According to r2SCAN ΔSCF on r2SCAN+rVV10 geometries, a surface Ge atom (bonded to 3 Ge, and to C of the adsorbate; 0.3 Å below the adsorbate-free surface's top heavy atom; Ge-Ge 2.50 to 2.63 Å, Ge-adsorbate C 1.98 Å) beside the adsorbed product of the step ZnEt* → Zn* + Et* (earlier: ZnEt2 dissociates at its bond to Et) on p(2×2) asymmetric-dimer reconstruction of clean Ge(100) (coverage 0.78 per nm²) (remark: its lab check passed, but had no case like this; a 3p hole stands in for the 3d one; the product may have lower forms) has a binding energy Eb of the germanium 3d5/2 level with respect to the vacuum level of the surface without adsorbates (calibrated to one measured line) of 33.89 eV, a Ge 3d5/2 chemical shift referenced to the substrate's own Ge 3d5/2 line of 0.09 eV, an initial-state part of BE(Ge 3d5/2) − BE(substrate Ge 3d5/2) of 0.04 eV and a final-state contribution to the Ge 3d5/2 core-level shift relative to the substrate peak of 0.05 eV.
According to r2SCAN ΔSCF on r2SCAN+rVV10 geometries, a surface Ge atom (bonded to 2 Si and Ge, and to I of the adsorbate; 2.1 Å below the adsorbate-free surface's top heavy atom) beside reacted SiH2I2 (split into ClH2ISi (with Cl from the slab, with no bond to the surface) and I (on Ge)) on Si0.5Ge0.5(100)-(2×1), with one Cl on each dimer atom (coverage 0.82 per nm²) (remark: its lab check passed, but had no case like this; one random arrangement of the alloy; a 3p hole stands in for the 3d one; other products may be lower) has a binding energy Eb of the germanium 3d5/2 level with respect to the vacuum level of the surface without adsorbates (calibrated to one measured line) of 35.35 eV, a Ge 3d5/2 chemical shift referenced to the substrate's own Ge 3d5/2 line of 0.36 eV, an initial-state part of BE(Ge 3d5/2) − BE(substrate Ge 3d5/2) of 0.24 eV and a final-state contribution to the Ge 3d5/2 core-level shift relative to the substrate peak of 0.12 eV.